DFT results

Pt_Te defect in a free-standing 2H-MoTe2 monolayer / hybrid DFT (HSE06) (remark: such values missed their lab check) / transition level above valence band (+1/0): -0.08 eV / transition level below conduction band (+1/0): 1.64 eV / transition level relative to the vacuum level (+1/0): -5.29 eV / transition level above valence band (0/-1): 1.23 eV / transition level below conduction band (0/-1): 0.34 eV / transition level relative to the vacuum level (0/-1): -3.99 eV
monoclinic ZrO2 (P21/c), vacancy of O next to interstitial H, charge -2, spin 1/2, on the O site with 4 Zr at a mean 2.21 Å, about C1 symmetry, nucleus: Zr with 1 H at 1.98 Å and 6 O at 2.12 to 2.31 Å, 3.28 Å from the atom with the most spin / PBEsol on HSE06 geometries (remark: not checked against measurements) / quadrupole coupling eQVzz/h of ⁹¹Zr: -13.6 MHz
amorphous InGaZnO4 of low density (5.24 g/cm³), Zn atom (bonded to 4 O at 1.87 to 2.10 Å), defect-free, quenched sample 6 / LAK on r2SCAN geometries (remark: such values missed their lab check; a learned potential made the glass; the sign means little, as η is near 1) / quadrupole coupling C_Q of ⁶⁷Zn: 30.3 MHz
gas-phase dissociative ionization e⁻ + Si(OH)(OtBu)2 → Si(OtBu)2 + OH⁺ + 2 e⁻ / B2GP-PLYP-D3(BJ)//ωB97X-D3(BJ) (remark: not checked against measurements) / thermochemical threshold energy at 0 K: 16.38 eV
F/a-HfO2 at 6.7 F atoms nm⁻², surface Hf atom (bonded to 3 O and 4 F; 2.7 Å below the surface's top heavy atom) / r2SCAN+rVV10 (remark: one small patch, and a learned potential made the glass; the surface is metastable, as it has a lower form) / shortest bond length Hf-O: 1.96 Å / longest bond length Hf-O: 2.03 Å / shortest bond length Hf-F: 2.16 Å / longest bond length Hf-F: 2.44 Å
*CH2CHC + *O → *CHCHC + *OH on Rh(111) / optB88-vdW//rev-vdW-DF2 (remark: not checked against measurements) / reaction energy (each species adsorbed separately): 0.38 eV
4H-SiC (P63mc), Mg on Si's site next to a vacancy of C, 4H polytype, charge +1, spin 1/2, on the hexagonal site of Si and the quasi-cubic site of C, about C1 symmetry, nucleus: C with 4 Si at 1.88 to 1.89 Å, 2.91 Å from the atom with the most spin, the 2nd highest in isotropic coupling's size of 3 such / hybrid DFT (HSE06) / isotropic ¹³C hyperfine coupling a: 12.3 MHz / axial ¹³C hyperfine coupling b (A∥ = a + 2b): 5.02 MHz / net spin on the atom (in its Voronoi cell): 0.045 electrons / net s spin on the atom (in its PAW sphere): 0.003 electrons / net p spin on the atom (in its PAW sphere): 0.027 electrons
C (Fd-3m), vacancy of C, net spin 3 μB at charge -1 and 2 μB at charge -2 / DD-r2SCAN (remark: such values missed their lab check) / emission width at 0 K (electron capture at charge -1): 0.21 eV / emission width at 0 K (hole capture at charge -2): 0.22 eV
zinc-blende SiGe, point defect H_i, an ordered alloy, charge -1, C3v symmetry, local vibrational mode: the highest of 3, mainly a stretch of Si-H / DFT (r2SCAN) (remark: rough, as the stretch pulls hard on its neighbours) / isotope shift of the harmonic wavenumber (D in place of the defect's H): -409.2 cm-1 / harmonic H/D wavenumber ratio (D in place of the defect's H): 1.399
α-PbO2 phase of TiO2 with 2 dysprosium in place of titanium and 1 oxygen vacancy per 12 formula units, fully optimized lattice, most stable atomic arrangement found / HSE06 on r2SCAN+rVV10 geometries (remark: the same calculation in r2SCAN+rVV10 missed its lab check; the rutile cell is partly reconstructed; the rutile cell can't hold a distortion that may lower it; the α-PbO2-type cell is partly reconstructed; these methods wrongly put other TiO2 phases below rutile; the α-PbO2-type cell's phonons weren't tested) / energy relative to the rutile phase: -62.8 meV per formula unit
antiphase boundary on (0 0 1) with displacement vector 1/2[1 0 0] in fluorite PtAl2 / RPBE (remark: not checked against measurements) / antiphase boundary energy: 0.458 J/m²
gas-phase dissociative ionization e⁻ + GeH3(OMe) → GeH3 + OCH3⁺ (rearranged) + 2 e⁻ / PBE0-D3(BJ)//ωB97X-D3(BJ) (remark: not checked against measurements) / thermochemical threshold energy at 0 K: 10.85 eV
single Ni adatom on the Ru(0001) surface / RPBE (remark: the same calculation in r2SCAN+rVV10 missed its lab check on barriers) / hopping diffusion barrier in the easiest direction: 0.233 eV
the gas-phase reaction [Ti(OH)4]2 → 2 Ti(OH)4 / a collision-limit estimate on PBE0-D3(BJ) (remark: not checked against measurements) / log10 of an upper bound on the high-pressure rate constant in s⁻¹ (200 °C): 11.0 / log10 of an upper bound on the high-pressure rate constant in s⁻¹ (300 °C): 12.5
gas-phase insertion Al(CH3CH(CH3)O)(CH3)2 + SiH2 → Al(CH3CH(CH3)O)(SiH2CH3)(CH3) / collision theory for hard spheres 5 Å across (remark: not checked against measurements; no saddle was found, and the real rate may be far lower; may be far slower at low pressure) / log10 of an upper bound on the rate constant in cm³ molecule⁻¹ s⁻¹ (100 °C, high-pressure limit): -9.3 / log10 of an upper bound on the rate constant in cm³ molecule⁻¹ s⁻¹ (200 °C, high-pressure limit): -9.3 / log10 of an upper bound on the rate constant in cm³ molecule⁻¹ s⁻¹ (300 °C, high-pressure limit): -9.3 / log10 of an upper bound on the rate constant in cm³ molecule⁻¹ s⁻¹ (400 °C, high-pressure limit): -9.2
polar orthorhombic (Pca21) Hf0.5Zr0.5O2 with Ga on 6.25% of the cation sites and compensating vacancies on 1.56% of the O sites, (001) film at -1% biaxial strain, one quasi-random Hf15Zr15Ga2O63 cell, uniform polarization reversal through the tetragonal structure / DFT (PBEsol) (remark: the same calculation in r2SCAN+rVV10 missed its lab check; real films switch at far lower fields) / intrinsic coercive field from the path's steepest slope (forward): 7.2 MV/cm / intrinsic coercive field from the path's steepest slope (backward): 4.9 MV/cm
bare MgO(100), etch step *MgF + HF(g) → *MgF-F + H (on 1 O) (HF splitting its H-F bond; once the site has reacted with 1 HF), 1.41 nm² cell / rev-vdW-DF2//r2SCAN+rVV10 (remark: not checked against measurements; a lower path may exist; the product isn't quite the equation's; the saddle may be that of another motion) / reverse barrier (from the adsorbed state): 0.53 eV
the C54 TiSi2(001) / about 10 Å of melt-quenched TaN / C54 TiSi2(001) junction, the lowest in energy of 3 small samples, listed from the bottom up, close-packed rows parallel, with a the shortest axis and c the longest / DFT (PBEsol) (remark: the same calculation in r2SCAN missed its lab check; a learned potential made the glass; the parted faces rebuild) / relaxed work of separation (at the weakest rigid cut): 3.32 J/m²
MoO2Cl2 adsorbed on bare rutile TiO2(110), coverage 0.87 per nm², intact / rev-vdW-DF2//r2SCAN+rVV10 (remark: not checked against measurements; depends on the slab's thickness; at best metastable, as a reacted form is lower in r2SCAN+rVV10) / adsorption energy (negative if bound): -1.23 eV
Mo–O bond cleavage in MoO2(OH)-OMoO2OH (MoO3 cluster model) by HO2⁻ in aqueous solution with the anion's O–O bond left intact, 3 additional explicit water molecules, 1 M etchant, pathway in which the metal first binds the incoming group / r2SCAN-D4/SMD//B3LYP-D4 (remark: this method missed its lab check; the vibrations don't confirm a saddle; includes the metal's uptake of water; the metal may hold too few waters; forms with a further bridge, which can be much lower, were left out) / Gibbs energy of the first transition state relative to the separated reactants (Mo-O forms, 25 °C): -80.9 kJ/mol / Gibbs energy of the third transition state relative to the separated reactants (Mo-O breaks, 25 °C): -78.7 kJ/mol
one Ti atom on free-standing monolayer 1T-PtSe2 with one Se vacancy in the upper face, where it lands from above, in a periodic sheet of 47 atoms / r2SCAN+rVV10 / highest filled level relative to the vacuum (on the atom's side): -5.56 eV / lowest empty level relative to the vacuum (on the atom's side): -4.30 eV
gaseous Ge(OAc)2, name: bis(acetato)germanium / ωB97X-D3(BJ) / zero-point energy: 2.815 eV
Ta in place of one Mo atom 5.0 Å below the Si-terminated tetragonal MoSi2(112) surface / rev-vdW-DF2 / height of Ta above the clean surface's top atoms: -5.03 Å / displacement of Ta from the lattice site: 0.01 Å / distance from Ta to the nearest Si: 2.59 Å / Bader charge of Ta: 0.72 e / largest displacement of a host atom: 0.04 Å
dissociative attachment process e + ReI4 → I⁻ + ReI3 in the gas phase / B2GP-PLYP-D3(BJ)//ωB97X-D3(BJ) (remark: not checked against measurements) / thermochemical threshold energy at 0 K: -0.37 eV